| Compound | Case | Method | Remark | Result |
|---|---|---|---|---|
| clean, unfunctionalized surface of amorphous Al2O3 | bis(cyclopentadienyl)ruthenium adsorbed, in-plane cell area 1.11 nm² | optB88-vdW//r2SCAN+rVV10 | not checked against measurements; includes a rearrangement of the surface; one patch of a glass that a learned potential made | molecular adsorption energy (negative if bound) -1.38 eV |
| Ru(0001) surface covered by disordered RuO2 with 3.8 OH/nm² (Ru native-oxide model) | reaction Ru(EtCp)2 → C14H17Ru* + H* (by C-H scission; Ru(EtCp)2 = bis(ethylcyclopentadienyl)ruthenium) at a full inhibitor layer of bis(dimethylamino)dimethylsilane (bound by SiMe2(NMe2)2 + H* → SiC4H12N* + C2H7N; 1.9 per nm²), less one molecule per cell,, cell footprint 1.57 nm², gas pressure set to 10 Pa | transition-state theory on r2SCAN+rVV10 | not checked against measurements; an unconfirmed saddle; its electronic state is in doubt; one patch of a glass that a learned potential made; the product can fall back, so it assumes a further step that takes 1 s; with estimated vibrations | log10 of the net rate per site in s⁻¹, ignoring competing reactions (150 °C) -15.3; log10 of the net rate per site in s⁻¹, ignoring competing reactions (250 °C) -15.2; log10 of the net rate per site in s⁻¹, ignoring competing reactions (350 °C) -15.1 |
| Si(100)-(2×1), with one H on each dimer atom | reaction Si-H* + Ru(acac)2(CO)2 → Si-Ru(acac)(CO)2* + Hacac (Ru(acac)2(CO)2 = bis(acetylacetonato)dicarbonylruthenium), 2.36 nm² cell | optB88-vdW//r2SCAN+rVV10 | not checked against measurements | reaction energy (from the separated reactants to the adsorbed products) -0.79 eV; reaction energy (from the separated reactants to the separated products) -0.63 eV; desorption energy of the gaseous product 0.16 eV |
| clean (0001) surface of ruthenium | reaction TiCl4 → TiCl4* (between the inhibitors) at a full inhibitor layer of bis(dimethylamino)dimethylsilane (bound by SiMe2(NMe2)2 → SiC6H17N2* + ½ H2; 1.9 per nm²), cell footprint 1.57 nm², gas pressure set to 10 Pa | transition-state theory on rev-vdW-DF2//r2SCAN+rVV10 | not checked against measurements; from a constrained structure, not a true saddle; other bonds change too; the adsorbed precursor is ionized, so this holds only at about one per cell; the inhibitors move aside, over an unknown barrier; the top may be a constrained point on the way into the layer; with estimated vibrations | log10 of the net rate per site in s⁻¹, ignoring competing reactions (250 °C) 3.1 |